Simulation summary

| crystal | symmetry | method | result |
|---|---|---|---|
| HfTi3N4 | Pm-3m | DFT (r2SCAN) | RMS Fermi velocity v_F,rms 7.18 10⁵ m/s; a-axis plasma frequency 7.35 eV; ω_p (E ∥ b) 7.35 eV; plasma frequency ω_p along c 7.35 eV |
| Mo2Ru | I4/mmm | DFT (r2SCAN) | RMS Fermi velocity v_F,rms 5.21 10⁵ m/s |
| V5ReH3 | Cm | DFT (r2SCAN) | RMS Fermi velocity v_F,rms 4.95 10⁵ m/s; a-axis plasma frequency 4.01 eV; ω_p (E ∥ b) 3.80 eV; plasma frequency ω_p along c 3.55 eV |
| Au3Al | Pm-3m | DFT (r2SCAN) | RMS Fermi velocity v_F,rms 12.70 10⁵ m/s; a-axis plasma frequency 8.62 eV; ω_p (E ∥ b) 8.62 eV; plasma frequency ω_p along c 8.62 eV |
| Sn2OF5 | C2 | DFT (r2SCAN) | RMS Fermi velocity v_F,rms 7.12 10⁵ m/s; a-axis plasma frequency 3.52 eV; ω_p (E ∥ b) 3.01 eV; plasma frequency ω_p along c 3.20 eV |
| PaTcGe | P-62m | DFT (r2SCAN) | RMS Fermi velocity v_F,rms 2.54 10⁵ m/s |
| Cu4Zn3Al | R-3m | DFT (r2SCAN) | RMS Fermi velocity v_F,rms 13.32 10⁵ m/s; a-axis plasma frequency 9.02 eV; ω_p (E ∥ b) 9.02 eV; plasma frequency ω_p along c 8.58 eV |
| BaLaScTaO6 | F-43m | DFT (r2SCAN) | RMS Fermi velocity v_F,rms 3.61 10⁵ m/s; a-axis plasma frequency 2.88 eV; ω_p (E ∥ b) 2.88 eV; plasma frequency ω_p along c 2.88 eV |
| InS | Fm-3m | DFT (r2SCAN) | RMS Fermi velocity v_F,rms 8.17 10⁵ m/s; a-axis plasma frequency 6.36 eV; ω_p (E ∥ b) 6.36 eV; plasma frequency ω_p along c 6.36 eV |
| ScGe3 | Pm-3m | DFT (r2SCAN) | RMS Fermi velocity v_F,rms 10.05 10⁵ m/s; a-axis plasma frequency 8.58 eV; ω_p (E ∥ b) 8.58 eV; plasma frequency ω_p along c 8.58 eV |
| IrSb | P63/mmc | DFT (r2SCAN) | RMS Fermi velocity v_F,rms 8.62 10⁵ m/s; a-axis plasma frequency 6.83 eV; ω_p (E ∥ b) 6.83 eV; plasma frequency ω_p along c 6.29 eV |
| ScTi3Mo3 | R-3 | DFT (r2SCAN) | RMS Fermi velocity v_F,rms 2.43 10⁵ m/s; a-axis plasma frequency 3.02 eV; ω_p (E ∥ b) 3.02 eV; plasma frequency ω_p along c 2.84 eV |